First-principles data

According to r2SCAN, AgHgInSe$_{3}$ in Cm, #8 has a mean distance d$_{avg}$ of the 4 nearest atoms from the Hg site of 2.684 angstrom.
At the HSE06 level, BeZnHgTe$_{3}$ in Cc, #9 shows a mean distance d$_{avg}$ of the 4 nearest atoms from the Hg site of 2.821 angstrom.
According to PBEsol, Hg4Se2STe in Pm has a mean distance d$_{avg}$ of the 4 nearest atoms from the Hg site of 2.674 angstrom.
At the r2SCAN level, Zn2HgGe3As6 in C2 shows a mean distance d$_{avg}$ of the 4 nearest atoms from the Hg site of 2.586 angstrom.
According to r2SCAN, Hg$_{3}$BiClI$_{2}$ in Pm, #6 has a mean distance d$_{avg}$ of the 4 nearest atoms from the Hg site of 2.927 angstrom.
At the PBEsol level, HgSbO$_{2}$I in P2$_{1}$/m, #11 (remark: doubtful) shows a mean distance d$_{avg}$ of the 4 nearest atoms from the Hg site of 2.453 angstrom.
At the r2SCAN level, ordered HgS$_{0.25}$Se$_{0.75}$ in Cm, #8 shows a mean distance d$_{avg}$ of the 4 nearest atoms from the Hg site of 2.650 angstrom.
At the r2SCAN level, Hg2As3Br in C2/c shows a mean distance d$_{avg}$ of the 4 nearest atoms from the Hg site of 2.858 angstrom.
At the PBEsol level, Hg2Sn2As3Sb in C2 shows a mean distance d$_{avg}$ of the 4 nearest atoms from the Hg site of 2.675 angstrom.